First-principles data

According to HISS, Hf-site Co (Co_Hf) in ordered Hf0.5Zr0.5O2 (Pc) (spin state with total moment 4 μB for defect charge +1 and 5 μB for defect charge 0, metastable form of the defect at charge +1) (remark: the same atoms are lower as another defect; may be a broken-symmetry spin state; the host itself traps this carrier about as well; this method missed its lab check) has a (+/0) donor level above the valence band of 0.86 eV and a (+/0) donor level below the conduction band of 5.63 eV. At the DD-r2SCAN level, Cu on Zn's site in wurtzite ZnO (P63mc) (in its lowest form at each charge) (remark: not checked against measurements) shows a (+/0) donor level above the valence band of 0.55 eV, a d(E_T − E_V)/dp, +1/0 level of -4 meV/GPa and a pressure dependence of the (+1/0) level depth below E_C, d(E_C − E_T)/dP of 20 meV/GPa. At the r2SCAN+rVV10 level, Ru on Mo's site in free-standing monolayer 2H-MoS2 (remark: such values missed their lab check) shows a (2+/+) double donor level above the valence band of -0.17 eV, a (2+/+) double donor level below the conduction band of 1.94 eV, a charge-state transition energy E(+2/+1) on the absolute vacuum scale of -6.33 eV, a (+/0) donor level above the valence band of 0.74 eV, a (+/0) donor level below the conduction band of 1.03 eV and a charge-state transition energy E(+1/0) on the absolute vacuum scale of -5.42 eV. At the HSE06 level, interstitial Fe (Fe_i) in alpha-silicon nitride (remark: a lower state may be missing; less sure for a partly filled d or f shell; the host's gap may be too narrow; this method missed its lab check) shows a (2+/+) double donor level above the valence band of 1.96 eV, a (2+/+) double donor level below the conduction band of 4.17 eV, a (+/-) transition level above the valence band of 4.94 eV, a (+/-) transition level below the conduction band of 1.19 eV, a (-/3-) transition level above the valence band of 5.06 eV and a (-/3-) transition level below the conduction band of 1.08 eV. According to G0W0@r2SCAN + r2SCAN relaxation energies, Ga-site Bi (Bi_Ga) in corundum-type gallium oxide (remark: spin-orbit coupling matters here, and is left out; a charge may not be stable; the host's gap may be too narrow; not converged with the cell's size; not checked against measurements) has a (2+/+) double donor level above the valence band of 2.42 eV and a (+/0) donor level above the valence band of 2.54 eV. According to dielectric-dependent range-separated hybrid r2SCAN, WSi2N4 (monolayer, freestanding) with W in place of one inner N atom (remark: such values missed their lab check) has a (-/2-) double acceptor level above the valence band of 3.27 eV, a (-/2-) double acceptor level below the conduction band of -0.01 eV and a charge-state transition energy E(-1/-2) on the absolute vacuum scale of -2.52 eV. At the r2SCAN+rVV10 level, interstitial Cr inside the layer in free-standing monolayer 2H-MoSe2 (remark: the same atoms are lower as another defect; such values missed their lab check) shows a (2+/+) double donor level above the valence band of -0.24 eV, a (2+/+) double donor level below the conduction band of 1.81 eV, a charge-state transition energy E(+2/+1) on the absolute vacuum scale of -5.82 eV, a (+/0) donor level above the valence band of 0.63 eV, a (+/0) donor level below the conduction band of 0.94 eV and a charge-state transition energy E(+1/0) on the absolute vacuum scale of -4.95 eV. At the DD-RSH-CAM level, Ca-site Li (Li_Ca) in cubic calcium fluoride (remark: the host's gap may be too wide; this method missed its lab check) shows a (0/-) acceptor level above the valence band of 4.12 eV and a (0/-) acceptor level below the conduction band of 9.22 eV. According to dielectric-dependent range-separated hybrid r2SCAN, free-standing 1T-ZrSe2 monolayer with C at the Se site (remark: one charge is never the lowest in HSE06 (negative U); such values missed their lab check) has a (2+/+) double donor level above the valence band of 0.49 eV, a (2+/+) double donor level below the conduction band of 1.33 eV and a charge-state transition energy E(+2/+1) on the absolute vacuum scale of -6.01 eV. At the dielectric-dependent range-separated hybrid r2SCAN level, 2H-WSe2 (monolayer, free-standing), defect: NO_Se (remark: such values missed their lab check) shows a (+/0) donor level above the valence band of 0.32 eV, a (+/0) donor level below the conduction band of 2.25 eV, a charge-state transition energy E(+1/0) on the absolute vacuum scale of -5.44 eV, a (0/-) acceptor level above the valence band of 1.37 eV, a (0/-) acceptor level below the conduction band of 1.20 eV and a charge-state transition energy E(0/-1) on the absolute vacuum scale of -4.39 eV. At the PBEsol on r2SCAN geometries level, one excess Co atom in hydrogenated a-SiN at 20 at.% H (cell average, taking the minimum-energy configuration from each cell) (remark: not checked against measurements; the glass is a bond-switching model; this method may prefer other sites) shows a (0/-) acceptor level above the valence band of 1.71 eV. At the HSE06 level, interstitial Co (Co_i) in alpha-alumina (spin state with total moment 2 μB for defect charge +3 and 3 μB for defect charge +2, metastable form of the defect at charge +3) (remark: a lower electronic state was found) shows a (3+/2+) triple donor level above the valence band of 1.00 eV and a (3+/2+) triple donor level below the conduction band of 7.11 eV. At the r2SCAN with HSE06 band edges level, La-site Ta (Ta_La) in hexagonal lanthanum oxide (remark: spin-orbit coupling matters here, and is left out; less sure for a partly filled d or f shell; r2SCAN misplaces the host's 4f levels; the host's gap may be too narrow) shows a (0/2-) transition level above the valence band of 4.61 eV and a (0/2-) transition level below the conduction band of 0.68 eV. At the r2SCAN level, Hf-site Al neighboring a vacancy on the O sublattice (Al_Hf–V_O) in monoclinic hafnium oxide (most stable geometry for each charge state) (remark: its two charges lie on unlike sites or axes; not checked against measurements) shows a (0/-) acceptor level above the valence band of 3.83 eV, a d(E_T − E_V)/dp, 0/-1 level of -7 meV/GPa and a pressure dependence of the (0/-1) level depth below E_C, d(E_C − E_T)/dP of 13 meV/GPa. According to DD-r2SCAN, Mg-site B neighboring O-site F (B_Mg–F_O) in magnesium oxide (Fm-3m) (most stable geometry for each charge state) (remark: not checked against measurements) has a (+/0) donor level above the valence band of 6.97 eV, a d(E_T − E_V)/dp, +1/0 level of 44 meV/GPa and a pressure dependence of the (+1/0) level depth below E_C, d(E_C − E_T)/dP of 20 meV/GPa. At the DD-RSH-CAM level, interstitial Pd (Pd_i) in h-boron nitride (P6_3/mmc) (remark: a lower state may be missing; less sure for a partly filled d or f shell; this method missed its lab check) shows a (2+/+) double donor level above the valence band of 0.69 eV, a (2+/+) double donor level below the conduction band of 6.04 eV, a (+/0) donor level above the valence band of 2.41 eV, a (+/0) donor level below the conduction band of 4.32 eV, a (0/2-) transition level above the valence band of 6.02 eV and a (0/2-) transition level below the conduction band of 0.71 eV. At the HSE06 level, Si-site Au (Au_Si) in sinoite (disilicon dinitride oxide) (remark: spin-orbit coupling matters here, and is left out; less sure for a partly filled d or f shell; an unsure finite-size correction; the host's gap may be too narrow) shows a (3-/5-) transition level above the valence band of 6.07 eV and a (3-/5-) transition level below the conduction band of 0.53 eV. At the DD-r2SCAN level, substitutional B neighboring a Si self-interstitial (B_Si–Si_i) in diamond cubic silicon (most stable geometry for each charge state) shows a (+/-) transition level above the valence band of 0.84 eV, a d(E_T − E_V)/dp, +1/-1 level of 14 meV/GPa and a pressure dependence of the (+1/-1) level depth below E_C, d(E_C − E_T)/dP of -31 meV/GPa. At the DD-RSH-CAM level, Zn-site C (C_Zn) in zinc-blende ZnTe (remark: spin-orbit coupling matters here, and is left out) shows a (2-/3-) triple acceptor level above the valence band of 2.04 eV and a (2-/3-) triple acceptor level below the conduction band of 0.76 eV. At the r2SCAN level, a vacancy on the Zr sublattice (V_Zr) in monoclinic zirconia (net spin moment: 0 μB for charge 0, 1 μB for charge -1) (remark: this method missed its lab check) shows a (0/-) acceptor level above the valence band of 1.12 eV and a (0/-) acceptor level below the conduction band of 3.03 eV. At the HSE06 level, Cd-site Ti (Ti_Cd) in zinc-blende cadmium sulfide (remark: less sure for a partly filled d or f shell; this method missed its lab check) shows a (2+/+) double donor level above the valence band of 0.84 eV, a (2+/+) double donor level below the conduction band of 1.27 eV, a (+/0) donor level above the valence band of 1.90 eV and a (+/0) donor level below the conduction band of 0.21 eV. At the r2SCAN level, interstitial C (C_i) in w-aluminum nitride (net spin moment: 0 μB for charge +4, 1 μB for charge +3) (remark: one charge is never the lowest (negative U); the same atoms are lower as another defect; an unsure charge correction; this method missed its lab check) shows a (4+/3+) transition level above the valence band of 0.55 eV and a (4+/3+) transition level below the conduction band of 4.35 eV. At the HSE06 level, In-site Re (Re_In) in c-indium oxide (24d site, 6-fold O coordination, mean distance 2.19 Å) (remark: a lower state may be missing; spin-orbit coupling matters here, and is left out; less sure for a partly filled d or f shell; the host's gap may be too narrow) shows a (4+/3+) transition level above the valence band of 0.69 eV, a (4+/3+) transition level below the conduction band of 1.92 eV, a (3+/2+) triple donor level above the valence band of 1.56 eV and a (3+/2+) triple donor level below the conduction band of 1.04 eV. At the DD-r2SCAN level, Y on Zr's site in ZrSiO4 (I41/amd) (in its lowest form at each charge) (remark: not checked against measurements) shows a (0/-) acceptor level above the valence band of 0.86 eV, a d(E_T − E_V)/dp, 0/-1 level of -6 meV/GPa and a pressure dependence of the (0/-1) level depth below E_C, d(E_C − E_T)/dP of 33 meV/GPa. At the dielectric-dependent range-separated hybrid r2SCAN level, WS2 (2H, freestanding monolayer, 4% biaxial tension) with W in place of one S atom (remark: such values missed their lab check) shows a (+/0) donor level above the valence band of 0.41 eV, a (+/0) donor level below the conduction band of 1.49 eV, a charge-state transition energy E(+1/0) on the absolute vacuum scale of -5.75 eV, a (0/-) acceptor level above the valence band of 1.58 eV, a (0/-) acceptor level below the conduction band of 0.32 eV and a charge-state transition energy E(0/-1) on the absolute vacuum scale of -4.58 eV. At the DD-r2SCAN level, N-site F neighboring N-site O (F_N–O_N) in hexagonal gallium nitride (most stable geometry for each charge state) (remark: the pair may not be bound; its two charges lie on unlike sites or axes; not checked against measurements) shows a (3+/+) transition level above the valence band of 2.26 eV, a d(E_T − E_V)/dp, +3/+1 level of -8 meV/GPa and a pressure dependence of the (+3/+1) level depth below E_C, d(E_C − E_T)/dP of 46 meV/GPa. At the r2SCAN with HSE06 band edges level, Ti-site Cu (Cu_Ti) in cubic strontium titanate (Pm-3m) (remark: less sure for a partly filled d or f shell; the host's gap is unsure; this method missed its lab check) shows a (-/2-) double acceptor level above the valence band of 1.81 eV, a (-/2-) double acceptor level below the conduction band of 1.52 eV, a (2-/3-) triple acceptor level above the valence band of 3.02 eV and a (2-/3-) triple acceptor level below the conduction band of 0.31 eV. At the G0W0@r2SCAN + r2SCAN relaxation energies level, N on C's site in B4C (Cm) (on the 2a site with 4 B neighbours at a mean 1.56 Å) (remark: the host's gap may be too narrow; not converged with the cell's size; not checked against measurements) shows a (+/-) transition level above the valence band of 2.79 eV. According to HSE06 (relaxed in HSE06), amorphous indium zinc oxide (In:Zn = 1:3 in atomic ratio) with interstitial oxygen (at a site where it rests at charge 0 as a peroxide ion, with O bonded to Zn at 2.06 Å, Zn at 2.06 Å, In at 2.40 Å, and O bonded to Zn at 1.96 Å, Zn at 2.16 Å, Zn at 2.24 Å) (remark: a learned potential made the glass; not checked against measurements, and a related check on crystals missed; one site in one model; includes a lasting rearrangement of the glass) has a (0/2-) transition level above the valence band of 1.49 eV. According to DD-r2SCAN, Y on Hf's site in HfSiO4 (I41/amd) (in its lowest form at each charge) (remark: not checked against measurements) has a (0/-) acceptor level above the valence band of 0.96 eV, a d(E_T − E_V)/dp, 0/-1 level of -6 meV/GPa and a pressure dependence of the (0/-1) level depth below E_C, d(E_C − E_T)/dP of 30 meV/GPa. According to HISS, P-site Ga (Ga_P) in zinc-blende indium phosphide (F-43m) (net spin moment: 3 μB for charge +1, 2 μB for charge 0) (remark: the same atoms are lower as another defect; the spin is unsure; this method missed its lab check) has a (+/0) donor level above the valence band of 0.63 eV and a (+/0) donor level below the conduction band of 1.10 eV. At the PBEsol on r2SCAN geometries level, interstitial Cu in amorphous ZnSnO3 (cell average, taking the minimum-energy configuration from each cell) (remark: not checked against measurements; a learned potential made the glass; charge or spin leaves the guest in some cells; a charge between them is left out, as it didn't stay on the guest; inside a band) shows a (+/-) transition level above the valence band of 0.74 eV.